Crystal & Case & Method & Remark & Result \\
\hline
single Cu adatom on the Co(0001) surface whose outermost layer is one-quarter Sn & - & r2SCAN+rVV10 & not checked against measurements; the added element's arrangement is assumed & hopping diffusion barrier in the easiest direction 0.360 eV \\
β-Ga$_2$O$_3$ & vacant O site paired with a vacant O site, first O site 3-coordinate by Ga, mean 1.91 Å, second O site 3-coordinate by Ga, mean 1.87 Å, spin-only moments 0 μB (charge +2) and 1 μB (charge +1) & HSE06 & one charge is never the lowest (negative U) & mass-weighted displacement ΔQ between the charge states (+2/+1) 5.23 amu^½ Å; largest displacement of an atom between the charge states (+2/+1) 0.56 Å \\
one Cd atom on free-standing monolayer 1H-TaS2 with one S vacancy in the upper face & where it lands from above & rev-vdW-DF2 & - & Bader charge of Cd 0.29 e; Hirshfeld moment of Cd 0.00 μB; net spin moment 0 μB; shortest Cd-Ta distance 3.04 Å \\
Hf single atom on pristine 1T-phase SnS$_2$ monolayer, free-standing & - & r2SCAN+rVV10 & not checked against measurements; assumes that the spin changes freely & barrier to pass through the sheet from its deepest site 3.93 eV \\